First-principles data

Crystal; Theory; Remark; Energy of the substitutional Pd above the most stable state of Pd there [eV]; Energy of the pair of substitutional Pd and a vacancy on Cu sites above the most stable state of Pd there [eV]
grain boundary diffusion of Pd along the Σ3(111)[1-10] symmetric tilt boundary of fcc Cu; RPBE; the same calculation in r2SCAN missed its lab check; 0.00; 0.98